DFT results

At the r2SCAN level, SrZn4Ge3 in P4/mmm shows a N(E) within ~0.2 eV of EF of 0.206 states/eV per atom, a Voigt–Reuss–Hill shear modulus of 30.50 GPa, a VRH Young's modulus of 79.53 GPa, an elastic constant C11 of 96.27 GPa, an elastic constant C12 of 50.57 GPa and an elastic constant C13 of 53.07 GPa.
At the r2SCAN+rVV10 level, Nb4Ti in #12 (ε_[100] = -1.6%, uniaxial) shows a N(E) within ~0.2 eV of EF of 1.398 states/eV per atom.